Calculated properties

formula; system; theory; remark; result
aqueous cleavage of the Si-C bond of SiH-CH2 at a corner of the cage Si4(CH2)6, whose other corners bear H (a cluster model of SiC) by HF; direct reaction in 1 M etchant without forming an adduct, 3 extra explicit solvent waters; ωB97M-V/SMD//B3LYP-D4; this method missed its lab check; "Gibbs energy barrier at 25 °C (largest rise from the reactants or any minimum reached first) 183.6 kJ/mol; log10 of the Eyring rate per bond in s⁻¹ (25 °C, 1 mol/L of etchant) -19.4; log10 of the second-order Eyring rate constant per bond in L mol⁻¹ s⁻¹ (25 °C, dilute limit) -19.4"
oxidation of the Cd–Se bond in the CdSe cluster model Cd(OH)(H2O)2-SeH by H2O2 in aqueous solution; 3 additional explicit water molecules, 1 M etchant, stepwise oxidation, alternative to the lowest pathway found; ωB97M-V/C-PCM//B3LYP-D4; "this method missed its lab check; the vibrations don't confirm a saddle; probably too high, as this functional overestimates saddles with a long O-O bond; the metal has fewer neighbors than in many solids, so may react far more easily than its film; the metal may hold too few waters; ωB97M-V's barriers on metals are below measured ones"; Gibbs energy barrier at 25 °C (largest rise from the reactants or any minimum reached first) 125.2 kJ/mol
breaking of the Ge-O bond in a cluster model of SiGe oxide, Ge(OH)3-OSiH3, on reaction with H3PO4 in the aqueous phase; no further explicit waters, etchant at 1 mol/L, an alternative to the lowest path found, associative path; ωB97M-V/C-PCM//B3LYP-D4; this method missed its lab check; Gibbs energy barrier at 25 °C (largest rise from the reactants or any minimum reached first) 41.0 kJ/mol
the aqueous cleavage of the Ge-Si bond of GeH(OH)2-SiH3 (a cluster model of SiGe) by water (helped by H3PO4); 3 further explicit waters, etchant at 1 mol/L, direct path with no adduct; LC-ωPBE-D3(BJ)/SMD//B3LYP-D4; "this method missed its lab check; ωB97M-V's barriers for Ge and SiGe are far above those from measured etch rates"; "Gibbs energy barrier at 25 °C (largest rise from the reactants or any minimum reached first) 170.5 kJ/mol; log10 of the Eyring rate per bond in s⁻¹ (25 °C, 1 mol/L of etchant) -17.1"